crystal & space group & case & method & remark & transverse orbital magnetoresistance Δρ/ρ (averaged over three axes, with field times mean free path at 100 T nm) [%] & transverse orbital magnetoresistance Δρ/ρ (averaged over three axes, with field times mean free path at 1000 T nm) [%] & longitudinal orbital magnetoresistance Δρ/ρ (averaged over three axes, with field times mean free path at 100 T nm) [%] & longitudinal orbital magnetoresistance Δρ/ρ (averaged over three axes, with field times mean free path at 1000 T nm) [%] \\
\hline
TaS3 & #12 & relaxed using the r2SCAN functional, b the shortest axis and a the longest & HSE06 + Boltzmann transport with a constant mean free path & not checked against measurements; without dispersion, so weakly bound layers or chains may lie too far apart & 2.2 & 110 & 2.1 & 62 \\